Simulation summary

Calculations on hexagonal La6CuSb2 (#189) with r2SCAN+rVV10 yield a density of states at the Fermi energy including spin-orbit interaction of 0.80 per eV per atom.
With r²SCAN, we obtain for orthorhombic BaSn (#63) an average Bader volume of Ba of 32.9 Å³ and an average Bader volume of Sn of 47.0 Å³.
With r²SCAN, we obtain for orthorhombic Sc2Ni3Pt3 (#47) a stiffness matrix element C44 of 107 GPa, a stiffness matrix element C55 of 111 GPa and a stiffness matrix element C66 of 126 GPa.
With r2SCAN+U, we obtain for tetragonal Ba2FeO3F (#129) an electron effective mass m* of 37.00 m₀.
Calculations on tetragonal La2MgPd4Ga3 (#115) with r²SCAN yield an Im ε_inter at ħω = 3 eV of 7.0 and an Im ε_inter at ħω = 5 eV of 5.8.
Calculations on orthorhombic RaSrPb2O6 (#26) with r²SCAN yield an electron effective mass m* of 0.60 m₀.
With r²SCAN, we obtain for tetragonal TiAg3Zn12 (#123) a reflectance (λ = 450 nm) of 73 %, a reflectance (λ = 550 nm) of 75 %, a reflectance (λ = 633 nm) of 71 % and a reflectance (λ = 650 nm) of 71 %.
With r2SCAN+rVV10, we obtain for VTe3 (P21/m) a magnitude of the V spin magnetic moment with spin-orbit coupling of 1.80 μB.